First-principles data

formula & symmetry & case & theory & softest optical mode frequency at q = 0 (negative if unstable) [cm⁻¹] \\
\hline
InGaBAlP4 & Pm, #6 & -3.6% [001] uniaxial strain, lateral dimensions fixed & MACE-MPA-0 (machine-learned potential) & 65.12 \\
Ag2CdGeSe2Te2 & C2, #5 & uniaxial [010] strain of +1% & GGA-PBEsol & 27.31 \\